First-principles data

Q: What does r²SCAN on r²SCAN+rVV10 geometries give for a slab model of the orthorhombic Pca21 HfO2 (101) surface (free-standing, 6 cation layers) (polar axis [001], adsorbed species: OH⁻ (positive face) and H⁺ (negative face), 1 each per 36 Å²) (remark: not checked against measurements; the bare film is only metastable)?
A: The total-energy change per pair of compensating surface charges, relative to the bare film, with H2O consumed (negative if favored) is -3.390 eV.

Task: estimate the r²SCAN+rVV10 result for a slab model of the orthorhombic Pca21 Hf0.5Zr0.5O2 (011) surface (free-standing, 8 cation layers) (polar axis: c, ordering: alternate Hf and Zr planes, cell area: 37 Å², adsorbed per face: 2 H2O/cell, positive-to-negative face transfer: 1 H⁺/cell) (remark: not checked against measurements; the bare film is only metastable).
Answer: E_ads(H2O) per cell vs. the bare slab (negative = favourable) -7.570 eV

Task: estimate the r²SCAN+rVV10 result for a slab model of the orthorhombic Pca21 ZrO2 (101) surface (free-standing, 8 cation layers) (polar axis [001], adsorbed species: OH⁻ (positive face) and H⁺ (negative face), 2 each per 37 Å²) (remark: not checked against measurements; includes the effect of the field from its faces' net charge; the bare film is only metastable; it may have no barrier to the lower form; only metastable).
Answer: total-energy change per pair of compensating surface charges, relative to the bare film, with H2O consumed (negative if favored) -2.326 eV